compound, symmetry, method, mean atomic volume [A^3/atom]
In₃AsSb₂, P6₃mc, HISS, 32.1
LiAuC₂, P6̄m2, PET-MAD-S 1.6 (machine-learned potential), 16.3